Computed values

Crystal & Case & Theory & Remark & Thermochemical threshold energy at 0 K [eV] \\
\hline
process SnCl$_{3}$(OAc)(g) + e⁻ → SnCl$_{3}$(g) + OAc⁺(g, rearranged) + 2e⁻ & - & r2SCAN-D4//ωB97X-D3(BJ) & not checked against measurements & 11.26 \\
gas-phase dissociative ionization e⁻ + MgH(NEtMe) → MgH + NEtMe⁺ (rearranged) + 2 e⁻ & - & r2SCAN-D4//ωB97X-D3(BJ) & not checked against measurements & 8.07 \\
the gas-phase ion-pair formation e⁻ + Ta(OEt)2 → Ta(OEt)⁺ + OEt⁻ + e⁻ & - & ωB97M-V//ωB97X-D3(BJ) & not checked against measurements; a ground state's spin is unsure & 10.40 \\
dissociative ionization of gaseous (CF$_{3}$)$_{2}$C=CH$_{2}$ to CF$_{3}$C(CF$_{2}$)CH$_{2}$⁺ + F + 2e⁻ by electron impact & parent molecule: hexafluoroisobutene & B2GP-PLYP-D3(BJ)//ωB97X-D3(BJ) & this method's mean absolute error is over its lab check's limit & 12.88 \\
the gas-phase dissociative ionization e⁻ + Si(iBu)F2 → Si(iBu)F + F⁺ + 2 e⁻ & - & CCSD(T)//ωB97X-D3(BJ) & not checked against measurements & 22.48 \\
the gas-phase dissociative ionization e⁻ + SiCl2Br2 → SiCl2Br⁺ + Br + 2 e⁻ & - & B2GP-PLYP-D3(BJ)//ωB97X-D3(BJ) & not checked against measurements & 11.55 \\
gas-phase electron-impact dissociative ionization e + WF$_{2}$Cl$_{3}$ → WFCl$_{3}$⁺ + F + 2e & - & B2GP-PLYP-D3(BJ)//ωB97X-D3(BJ) & not checked against measurements & 12.69 \\
the gas-phase dissociative electron attachment e⁻ + HfCl2(OiPr) → HfCl2⁻ + OiPr & - & ωB97M-V//ωB97X-D3(BJ) & not checked against measurements & 3.93 \\
gas-phase dissociative electron attachment e⁻ + AlF3(NHMe2) → AlF3⁻ + HNMe2 & - & r2SCAN-D4//ωB97X-D3(BJ) & not checked against measurements & 0.89 \\
gas-phase dissociative electron attachment e⁻ + SiH2(NMe2) → SiH(NMe2)⁻ + H & - & B2GP-PLYP-D3(BJ)//ωB97X-D3(BJ) & not checked against measurements & 2.12 \\
gas-phase negative ion formation via e⁻ + TaCl$_{4}$ → TaCl$_{3}$⁻ + Cl & - & PBE0-D3(BJ)//ωB97X-D3(BJ) & not checked against measurements; a ground state's spin is unsure & 2.99 \\
gas-phase dissociative electron attachment e⁻ + ScH(vinyl)2 → ScH(vinyl)⁻ + C2H3 & - & B2GP-PLYP-D3(BJ)//ωB97X-D3(BJ) & not checked against measurements & 3.13 \\
gas-phase dissociative electron attachment e⁻ + TiCl2(NEt2) → TiCl(NEt2) + Cl⁻ & - & PBE0-D3(BJ)//ωB97X-D3(BJ) & not checked against measurements & 1.24 \\
gas-phase dissociative electron attachment e⁻ + SiHMe2Cl → SiHMeCl⁻ + CH3 & - & ωB97M-V//ωB97X-D3(BJ) & not checked against measurements & 2.29 \\
gas-phase dissociative ionization e⁻ + GaMe3(NHMe2) → GaMe2(NHMe2) + CH3⁺ + 2 e⁻ & - & ωB97M-V//ωB97X-D3(BJ) & not checked against measurements & 13.12 \\
gas-phase dissociative ionization e⁻ + WCpH2 → WCpH⁺ + H + 2 e⁻ & - & PBE0-D3(BJ)//ωB97X-D3(BJ) & not checked against measurements; a ground state's spin is unsure & 9.20 \\
the gas-phase dissociative ionization e⁻ + CuCp(PH3) → Cu(PH3)⁺ + Cp + 2 e⁻ & - & r2SCAN-D4//ωB97X-D3(BJ) & not checked against measurements & 9.74 \\
the gas-phase dissociative electron attachment e⁻ + SiMe2(NCO) → SiMe2⁻ + NCO & - & CCSD(T)//ωB97X-D3(BJ) & not checked against measurements & 3.60 \\
gas-phase ion-pair formation e⁻ + Hf(NEtMe)4 → Hf(NEtMe)3⁺ (rearranged) + NEtMe⁻ + e⁻ & - & B2GP-PLYP-D3(BJ)//ωB97X-D3(BJ) & not checked against measurements & 8.38 \\
gas-phase dissociative electron attachment e⁻ + AlMe2(NEt2) → AlMe(NEt2)⁻ + CH3 & - & ωB97M-V//ωB97X-D3(BJ) & not checked against measurements & 2.60 \\
the gas-phase dissociative ionization e⁻ + WF(NH2) → W(NH2)⁺ + F + 2 e⁻ & - & B2GP-PLYP-D3(BJ)//ωB97X-D3(BJ) & not checked against measurements; a ground state's spin is unsure & 12.96 \\
gas-phase negative ion formation via e⁻ + SiH$_{2}$FI → SiH$_{2}$I⁻ + F & - & ωB97M-V//ωB97X-D3(BJ) & not checked against measurements & 4.17 \\
gas-phase negative ion formation via e⁻ + SnOI$_{2}$ → SnI$_{2}$⁻ + O & - & ωB97M-V//ωB97X-D3(BJ) & not checked against measurements & 0.51 \\
gas-phase dissociative electron attachment e⁻ + Ru(CO)3(tBu-dad) → Ru(CO)2(tBu-dad)⁻ + CO & tBu-dad: 1,4-di-tert-butyl-1,4-diazabutadiene & PBE0-D3(BJ)//ωB97X-D3(BJ) & not checked against measurements & -0.13 \\
the gas-phase dissociative electron attachment e⁻ + In(hfac) → In⁻ + hfac & hfac: hexafluoroacetylacetonato & B2GP-PLYP-D3(BJ)//ωB97X-D3(BJ) & not checked against measurements; an atom's spin-orbit lowering may be too small & 4.27 \\
the gas-phase dissociative ionization e⁻ + InMe(OH) → InMe + OH⁺ + 2 e⁻ & - & r2SCAN-D4//ωB97X-D3(BJ) & not checked against measurements & 15.58 \\
gas-phase ion-pair formation e⁻ + ZnEtI → ZnEt⁺ + I⁻ + e⁻ & - & PBE0-D3(BJ)//ωB97X-D3(BJ) & not checked against measurements & 7.44 \\
dissociative ionization of gaseous WHF$_{3}$ into WHF$_{2}$ + F⁺ + 2 e⁻ by electron impact & - & PBE0-D3(BJ)//ωB97X-D3(BJ) & not checked against measurements; a ground state's spin is unsure & 22.88 \\
gas-phase dissociative electron attachment e⁻ + TiCl4(NCMe) → TiCl3(NCMe)⁻ + Cl & NCMe: acetonitrile & B2GP-PLYP-D3(BJ)//ωB97X-D3(BJ) & not checked against measurements & 1.93 \\
gas-phase electron-impact dissociative ionization MoBr(CO)3 + e⁻ → CO⁺ + MoBr(CO)2 + 2e⁻ & - & B2GP-PLYP-D3(BJ)//ωB97X-D3(BJ) & not checked against measurements; a ground state's spin is unsure & 16.16 \\
dissociative electron capture by gaseous GaH$_{2}$(OH$_{2}$) to form atomic hydrogen and GaH(OH$_{2}$)⁻ (a loose cluster of fragments) & - & CCSD(T)//ωB97X-D3(BJ) & not checked against measurements & 1.50 \\
gas-phase dissociative ionization e⁻ + Ti(NCO)(OMe)3 → Ti(NCO)(OMe)2 + OCH3⁺ (rearranged) + 2 e⁻ & - & ωB97M-V//ωB97X-D3(BJ) & not checked against measurements & 11.03 \\